Si4Ta2TiZr [#25] was studied in MACE-MPA-0 (machine-learned potential), where its lowest optical phonon at the zone centre (negative if imaginary) equals -52.66 cm⁻¹.
Hf2N5NbZr2 [#139] was studied in PET-OMat-S (machine-learned potential), where its lowest optical phonon at the zone centre (negative if imaginary) equals 74.44 cm⁻¹.
BLiO4Pb [#82] was studied in SevenNet-0 (machine-learned potential), where its lowest optical phonon at the zone centre (negative if imaginary) equals 147.5 cm⁻¹.
Within MACE-MPA-0 (machine-learned potential), Zr2Si3O10 [C2] is found to have a lowest optical phonon at the zone centre (negative if imaginary) of 30.45 cm⁻¹.
Within DFT-PBEsol, osbornite (NTi) ((001) biaxial strain, ε = +0.75%) is found to have a lowest optical phonon at the zone centre (negative if imaginary) of 510.6 cm⁻¹.
Zr2TiSiO8 [I-4m2] was studied in SevenNet-l3i5 (machine-learned potential), where its lowest optical phonon at the zone centre (negative if imaginary) equals 115.7 cm⁻¹.
ordered W0.5Mo0.5Se2 [#59] (-4.5% uniaxial deformation along [001], cell otherwise fixed) was studied in GFN1-xTB (tight binding), where its lowest optical phonon at the zone centre (negative if imaginary) equals 24.00 cm⁻¹.
Within DFT-PBE, Mg2Zn3O5 [Cm] is found to have a lowest optical phonon at the zone centre (negative if imaginary) of 104.6 cm⁻¹.
HfO2 [#137] (+1.5% uniaxial strain parallel to [100]) was studied in PET-OMAD-S (machine-learned potential), where its lowest optical phonon at the zone centre (negative if imaginary) equals 26.07 cm⁻¹.
Ca2OCl2 [Cmmm] was studied in SevenNet-0+D3(BJ) (machine-learned potential), where its lowest optical phonon at the zone centre (negative if imaginary) equals -56.16 cm⁻¹.
Within PBEsol+D3(BJ), CuPt-ordered GaP0.5As0.5 is found to have a lowest optical phonon at the zone centre (negative if imaginary) of 63.24 cm⁻¹.
Within MACE-MPA-0 (machine-learned potential), AlO4P [#82] ((001) biaxial strain, ε = -2.25%) is found to have a lowest optical phonon at the zone centre (negative if imaginary) of 121.7 cm⁻¹.